Calculated properties

crystal, case, theory, remark, quadrupole coupling C_Q of ¹⁷O [MHz]
amorphous InGaZnO4, "O atom (bonded to 2 In and 2 Ga; 2.86 Å from the defect) (the lower in coupling of 2 such) at an O vacancy holding one H (charge -1; as H on metal; the missing O was bonded to 3 In and 1 Zn; nearest metals Zn at 1.5 Å, Zn at 1.7 Å, Zn at 1.8 Å, Zn at 2.4 Å and Zn at 3.2 Å)", LAK on r2SCAN geometries, "such values missed their lab check; a learned potential made the glass; metals trap two of the electrons, and in HSE06 such forms are almost never as stable as charge +1; includes a lasting rearrangement of the glass", -2.94